First-principles data

* O vacancy with added 2 H near the interface of SiO2 on the polar faces of 4H-SiC, 5.0 Å into the amorphous SiO2 from interface 1, the Si face, (0001), of 4H-SiC against SiO2: HSE06 (remark: one site in one model; a metastable level; the passivant doesn't stay bonded at the defect; this method missed its lab check) (+2/+1) charge transition level above the VBM of 4H-SiC 1.93 eV